| formula | symmetry | system | method | remark | ⁹¹Zr isotropic hyperfine coupling constant [MHz] |
|---|---|---|---|---|---|
| monoclinic zirconium oxide | P2$_1$/c, monoclinic | Ga$_{Zr}$–Ta$_{Zr}$ complex, charge -1, spin 1/2, about C1 symmetry, nucleus: Zr with 7 O at 2.06 to 2.33 Å, 3.27 Å from the atom with the most spin | DD-PBE0 on HSE06 geometries | hardly checked against measurements for such a metal; the isotropic part is numerically unsure by about 3 MHz; the isotropic part lacks core polarization | 14.5 |